crystal & space group & functional & r2SCAN band gap with spin-orbit coupling [eV] \\
\hline
LaPS$_{4}$ & P2$_{1}$/c & r2SCAN+SOC & 2.47 \\
K$_{2}$C$_{2}$O$_{4}$ & Pbam & r2SCAN+SOC & 3.15 \\
Mg$_{2}$RbCs$_{2}$Br$_{7}$ & I4/mmm & r2SCAN+SOC & 4.01 \\
GaNaTeSe & Cc & r2SCAN+SOC & 2.13 \\
ZnCaSrAsP & Cmc2$_{1}$ & r2SCAN+SOC & 1.09 \\
K$_{4}$Mo$_{2}$O$_{6}$S$_{2}$·3H$_{2}$O & C2/c & r2SCAN+SOC & 3.58 \\
In$_{2}$SrS$_{4}$ & Cccm & r2SCAN+SOC & 2.75 \\
TiOS & P21/m & r2SCAN+SOC & 0.88 \\
K$_{2}$Mo$_{2}$O$_{5}$(C$_{2}$O$_{4}$)$_{2}$·2H$_{2}$O & P2$_{1}$/c & r2SCAN+SOC & 2.97 \\
C$_{2}$H$_{8}$N$_{8}$O$_{6}$Sr & C2/c & r2SCAN+SOC & 3.68 \\
RbLi2YCl6 & R-3 & r2SCAN+SOC & 5.74 \\
TiPbSr$_{2}$O$_{6}$ & P2$_{1}$/c & r2SCAN+SOC & 2.32 \\